Simulation summary

compound, space group, functional, remark, lowest optical phonon at the zone centre (negative if imaginary) [cm⁻¹]
GaBAsSb, "R3m, no. 160", SevenNet-l3i5 (machine-learned potential), -, 73.80
AlFe2Mo, "Fm-3m, no. 225", GGA-PBE, not the ground state, 190.2